DFT results

DFT (r2SCAN) run on tetragonal Sr2H2BrI (P4mm, #99) finished: heat of formation = -1.56 eV atom⁻¹
vdW-DF-cx run on monoclinic AgYSr2Se4 (P2/m, #10) (remark: without LO-TO splitting) finished: highest-frequency Γ mode without LO–TO splitting = 197 cm^-1
r2SCAN-L run on cubic AlPd2Mg (Fm-3m, #225) (remark: doubtful) finished: average band velocity magnitude at EF = 9.100 10⁵ m/s
DFT (r2SCAN) run on orthorhombic AlGa2Mn3 (Cmmm, #65) finished: electronic DOS in a window of about ±0.2 eV centered on the Fermi energy = 0.454 states/eV per atom, spin polarization around the Fermi energy = -32.75 %, largest atomic spin magnetic moment = 3.008 μB
GW (G0W0 from r2SCAN) run on monoclinic InTlCs2Te2 (Pm, #6) finished: computed Eg = 1.98 eV
DFT (PBEsol) run on rhombohedral PbGe3 (R3m, #160), on the lattice of SnGe3 (remark: without LO-TO splitting) finished: highest-frequency Γ mode without LO–TO splitting = 274 cm^-1
DFT (PBEsol) run on cubic ZnPtNbLi (F-43m, #216) finished: cell volume per atom = 14.2 Å³/atom
DFT (LDA) run on RbTlSn2Cl6 (R3) (remark: doubtful: it relaxed to a cell whose proportions differ from the given one's by over 8%) finished: heat of formation = -1.35 eV atom⁻¹
DFT (r2SCAN) run on Na4RaP2 (R-3m), -3% uniaxial strain along [1-100] finished: computed Eg (direct) = 1.159 eV
PET-OMAD-S (machine-learned potential) run on tetragonal hafnium diantimonide (P4/nmm, #129) finished: heat of formation = -0.41 eV atom⁻¹
QSGW run on 1T-SnSe2 (P-3m1), +2.25% uniaxial strain along [1-100], other dimensions held finished: computed Eg = 1.48 eV [measured: unstrained SnSe2 (P-3m1): band gap = 1.02 eV]
SevenNet-0 (machine-learned potential) run on orthorhombic AlMgZr2 (Pmmm, #47) (remark: doubtful: it relaxed to a cell whose proportions differ from the given one's by over 8%) finished: GH = 23.34 GPa, Young's modulus (Voigt–Reuss–Hill average) = 63.76 GPa, ν_VRH = 0.366, longitudinal wave velocity of the polycrystalline aggregate = 4.854 km s⁻¹, transverse elastic wave velocity in the polycrystal = 2.232 km s⁻¹, θD from elastic constants = 272.7 K